First-principles data

[PET-MAD-S 1.6+D3(BJ) (machine-learned potential)] SrY2Se2S2 in P2/m, No. 10, m/n superlattice, m = 3, n = 3: formation energy = -2.4 eV per atom
[MACE-MPA-0 (machine-learned potential)] Pd4Ag2ZnHg in Pmma, 2 + 2 superlattice: bulk modulus = 116 GPa
[PET-OMat-S (machine-learned potential)] Hf2TaWSi2 in Pmn21, No. 31, m/n superlattice, m = 2, n = 2: volume = 17 Å³ per atom
[r²SCAN] Ni5CuIn2 in R-3m, No. 166: formation energy = 0.0 eV per atom
[AM05] Mn2CoRhZn4 in P4/mmm, No. 123, m/n superlattice, m = 1, n = 1: calculated band gap = 0.0 eV
[mBEEF] TiNi4 in R-3m, No. 166 (remark: doubtful: it includes the strain energy of another functional's geometry): formation energy = 0.0 eV per atom
[HSE06@PBE] CdBr2, sheet: calculated smallest direct gap = 4.424 eV
[SG4] Ca2PtRhSi2 in P-4m2, No. 115, m/n superlattice, m = 1, n = 1: formation energy = -0.8 eV per atom